Calculated properties

| Crystal | Symmetry | Functional | Remark | Formation energy [eV/atom] |
|---|---|---|---|---|
| rhombohedral CrPt3Si4 | R3 | r2SCAN | doubtful: it includes the strain energy of another functional's geometry | -0.33 |
| monoclinic TiMoGe4 | P2/c | r2SCAN | - | -0.20 |
| rhombohedral ordered Hg0.625Zn0.375S0.125Se0.875 | R3m | PET-OMat-S (machine-learned potential) | - | -0.35 |
| orthorhombic CuTaS3 | Amm2 | PBEsol | - | -0.51 |
| RbLiSO | P3m1 | LAK | - | -1.15 |
| B2 MnZn | Pm-3m | SevenNet-l3i5 (machine-learned potential) | - | 0.03 |
| SiIn | P63mc | PBEsol | - | 0.47 |
| trigonal ordered ZnS0.5Se0.5 | P3m1 | LDA | - | -0.76 |